DFT results

crystal & symmetry & system & theory & remark & result \\
\hline
ScSbSe$_2$Te & - & atomically thin sheet, 0°-stacked bilayer with Te directly above non-interfacial Se & DFT-LDA & doubtful & conduction band minimum below the vacuum level 4.08 eV \\
LuTlPI & - & atomically thin sheet, bilayer, parallel stacking, Tl over I & rev-vdW-DF2 & doubtful & ionization energy 5.51 eV \\
SbGaSe$_2$Te & - & atomically thin sheet, 2L, θ = 180°, Se atop Se & DFT-LDA & doubtful & work function φ 4.51 eV \\
Hf2Zr2CN3 & C2/m & 2 + 2 superlattice & vdW-DF-cx & - & density of states within about 0.4 eV of the Fermi energy 0.275 states/eV per atom \\